compound  symmetry  system  functional  result  experiment
Sn₃Ge₅  P4̄3m, #215  -  DFT (PBE)  mean atomic volume 28 Å3/atom  -
GeSi₂N₄  Imma, #74  O_N (next to 1 Ge and 3 Si), substitution level 1/16  SevenNet-l3i5 (machine-learned potential)  ΔE_sub -1.3 eV  -
thortveitite-type scandium disilicate  -  neutral Sc_Si, 33 atoms per supercell  DFT (PBEsol)  total spin magnetic moment of the cell 1 Bohr magnetons; largest single-site spin moment (m_max) 0.255 Bohr magnetons  -
wurtzite zinc selenide  -  (101̄0)-oriented surface, film thickness 10.4 Å  HSE06@PBE  theoretical min. direct gap 2.737 eV  bulk ZnSe (wurtzite, P63mc): band gap = 2.8 eV (300 K, direct)